Task: estimate the r2SCAN+rVV10 result for ZnC (zinc carbide) (space group P-3m1).
Answer: shear modulus G 57.8 GPa, Young's modulus 143 GPa, Poisson's ratio σ 0.23, density ρ 5.05 g/cm^3, bulk modulus under hydrostatic loading 31.9 GPa and universal anisotropy 69

Q: What does r²SCAN give for MgNiAs (magnesium nickel arsenide) (space group P4/nmm)?
A: The shear modulus G is 48.1 GPa, the Young's modulus is 124 GPa, the Poisson's ratio σ is 0.29, the density ρ is 5.68 g/cm^3, the bulk modulus under hydrostatic loading is 99.2 GPa and the universal anisotropy is 0.13.